PBEsol predicts that Mn2IrO4 (space group Cmmm) has a magnetic moment of 1.25 Bohr magnetons per atom.

r2SCAN+rVV10+SOC gives LuGaSn2 (space group P4/nmm) (remark: doubtful: it includes the strain energy of another functional's geometry) a formation energy from the elements of -0.37 eV atom⁻¹.

MACE-MPA-0 (machine-learned potential) gives Ta6FeSb2 (space group P-62m) a cell volume per atom of 18.0 Å3/atom.

LDA gives Cr2CdC (space group Cm) (parallel spins) (remark: doubtful) a highest spin moment of any atom of 0.002 Bohr magnetons.

PET-OMAD-S (machine-learned potential) gives Zr3Bi2Ga (space group Cmcm) a bulk modulus B0 of 92 GPa.

MACE-MPA-0 (machine-learned potential) predicts that Cu2Bi2ZrO4SeS (space group Cmcm) has a lowest optical phonon frequency at Γ (imaginary shown as negative) of -162.4 cm⁻¹.

PET-OMat-S (machine-learned potential) gives Ir2Pt2Cu3 (space group C2/m) (remark: without LO-TO splitting) a top zone-centre optical mode of 226 cm⁻¹.

PET-OMAD-S (machine-learned potential) predicts that Pt5Zn3 (space group Pbam) has a lowest optical phonon frequency at Γ (imaginary shown as negative) of 44.17 cm⁻¹.

WC gives Fe3GaSn2 (space group P6/mmm) (remark: not the ground state) a magnetic moment of 0.85 Bohr magnetons per atom.

r2SCAN predicts that CdZnHfSe4 (space group I-4) has a formation energy from the elements of -0.95 eV atom⁻¹.

r2SCAN gives V2FeCo3 (space group C2) (ε_biax = +4.5% in the (001) plane, all other strains zero) (remark: doubtful) a magnetic moment of 0.89 Bohr magnetons per atom.

PET-MAD-S 1.6+D3(BJ) (machine-learned potential) gives ordered WS1.5Se0.5 (space group R3m) ((0001) plane strained biaxially by -2.4%) a cell volume per atom of 17.8 Å3/atom.

HSE12s predicts that SrCoCuZn (space group R3m) has a magnetic moment of 0.50 Bohr magnetons per atom.

HSE06 predicts that Cs4K2SbP (space group P-6m2) (uniaxially strained by +1% along [0001]) has an electron effective mass of 0.20 m0.

MACE-MPA-0 (machine-learned potential) gives BaSeP2O8 (space group C2/m) (ε_biax = -4.5% in the (001) plane, all other strains zero) a strain energy per atom of 33.33 meV atom⁻¹ and an average in-plane normal stress (+ tensile, − compressive) of -8.827 GPa.

PET-OMat-S (machine-learned potential) predicts that Ta3V2CN4 (space group P3m1) has a VRH shear modulus G of 205.0 GPa, a Hill-averaged Young's modulus of 506.9 GPa, an elastic stiffness constant C11 of 598.4 GPa, an elastic stiffness constant C12 of 167.8 GPa, an elastic stiffness constant C13 of 152.3 GPa and an elastic stiffness constant C33 of 750.0 GPa.